According to r²SCAN+rVV10, Sr<sub>3</sub>SnSe<sub>4</sub> in Pmm2, no. 25 (at 300 K) has a median MFP of heat-carrying phonons of 11 nm, a median heat-carrier speed of 1.9 km/s and a median phonon lifetime (heat-carrying modes) of 5.4 ps.